Calculated properties

When Zr6O2N [No. 162] is calculated with OFR2, the density of states within about 0.2 eV of the Fermi level is 0.471 states/eV per atom.
We ran r²SCAN on Hf2Mn3Fe intermetallic [No. 166] ((10-10) in-plane biaxial strain of +1.5%) and found that its density of states within about 0.2 eV of the Fermi level is 0.594 states/eV per atom, its spin polarisation near the Fermi level is 27.95 % and its largest spin moment on one atom is 2.140 μB.
We ran LDA on Zr6GeSb [No. 200] (with the lattice vectors of Nb6GeSb) and found that its density of states within about 0.2 eV of the Fermi level is 1.111 states/eV per atom.
We ran optB88-vdW on Cu7Cd intermetallic [No. 225] (at 20 GPa) and found that its density of states within about 0.2 eV of the Fermi level is 0.290 states/eV per atom.
When the niobium tantalum vanadium nitride Nb3TaVN5 [No. 8] (under biaxial strain of +2% in the (001) plane, other dimensions fixed) is calculated with r²SCAN (remark: doubtful: the average over energy may be far from the value at the Fermi level itself, and can even change the other way), the density of states within about 0.2 eV of the Fermi level is 0.093 states/eV per atom.
We ran r²SCAN on SnCrSrCaO6 [No. 216] and found that its density of states within about 0.2 eV of the Fermi level is 0.416 states/eV per atom, its spin polarisation near the Fermi level is 100 % and its largest spin moment on one atom is 2.070 μB.
When LaRh2Ga2 [P4/nmm] is calculated with MS-B86bl, the density of states within about 0.2 eV of the Fermi level is 0.499 states/eV per atom.
When the iron nickel germanide FeNi2Ge [No. 225] is calculated with LDA, the density of states within about 0.2 eV of the Fermi level is 1.050 states/eV per atom, the mean Fermi velocity is 2.771 10⁵ m/s, the spin polarisation near the Fermi level is -55.15 % and the largest spin moment on one atom is 2.466 μB.
We ran PBEsol on Mg4BaGeSi2 [No. 123] and found that its density of states within about 0.2 eV of the Fermi level is 0.189 states/eV per atom, its shear modulus (Hill average) is 43.25 GPa, its Young's modulus (Hill average) is 102.3 GPa, its elastic constant C11 is 109.3 GPa, its elastic constant C12 is 24.61 GPa and its elastic constant C13 is 28.09 GPa.
We ran sX-LDA on hcp copper [No. 194] ((0001) in-plane biaxial strain of +3%) and found that its density of states within about 0.2 eV of the Fermi level is 0.216 states/eV per atom and its mean Fermi velocity is 14.91 10⁵ m/s.
When yttrium monocarbide [No. 63] is calculated with optB88-vdW, the density of states within about 0.2 eV of the Fermi level is 0.487 states/eV per atom and the mean Fermi velocity is 4.513 10⁵ m/s.
When Ta3Pd2PtIn3 intermetallic [No. 189] is calculated with HISS, the density of states within about 0.2 eV of the Fermi level is 0.221 states/eV per atom.